Calculated properties

With HISS, we obtain for AuVTi$_{2}$ (No. 131) a mean atomic volume of 15.5 Å^3/atom.

With HSE06, we obtain for AlInMgO$_{4}$ (No. 160) a computed bandgap of 4.31 eV.

Calculations on Sn$_{4}$GaZnCo$_{6}$ (No. 191) with AM05 (remark: doubtful: it includes the strain energy of another functional's geometry) yield a ΔE$_{f}$ of -0.08 eV/atom.

Calculations on ordered In$_{0.75}$Ga$_{0.25}$P$_{0.25}$As$_{0.75}$ (No. 156) with r2SCAN (remark: without LO-TO splitting) yield a highest phonon wavenumber at q = 0 (without LO–TO splitting) of 321 cm^-1.

With HSE06, we obtain for YSc2S3 (P-3m1) a B$_{0}$ of 106 GPa.

With r2SCAN+SOC, we obtain for Y2ZrRh3 (P-3m1) a computed bandgap of 0.00 eV.

With PBEsol, we obtain for Cd4Cu4S7Se (P3m1) a mean atomic volume of 20.7 Å^3/atom.

Calculations on Hf2Ta3N4 (P-3m1) with r2SCAN yield a mean atomic volume of 12.0 Å^3/atom.

With LDA, we obtain for cubic titanium monocarbide (uniaxial [001] strain of +1.5%, laterally clamped) (remark: without LO-TO splitting) a highest phonon wavenumber at q = 0 (without LO–TO splitting) of 551 cm^-1.

Calculations on Mg$_{3}$BeSeTe$_{2}$S (No. 8) with PBEsol yield an electron effective mass m* of 0.26 m₀.

With PET-OMAD-S (machine-learned potential), we obtain for VCu$_{3}$O$_{3}$Te (No. 160) a B$_{0}$ of 51 GPa.

Calculations on half-Heusler HfPtGe (F-43m) (at 10 GPa) with LDA (VWN) yield a computed lowest direct band-gap energy E$_{dir}$ of 1.603 eV.